an O vacancy with added H near the interface of orthorhombic Hf0.5Zr0.5O2(100) on amorphous SiO2 (0.3 Å into the orthorhombic Hf0.5Zr0.5O2 from interface 1) was studied in HSE06 (remark: one site in one model; includes a wider rearrangement of the stack; not checked against measurements), where its binding energy (positive if bound) relative to interstitial H 2.8 Å into the amorphous SiO2 (Fermi level at the CBM of orthorhombic Hf0.5Zr0.5O2) equals -0.43 eV.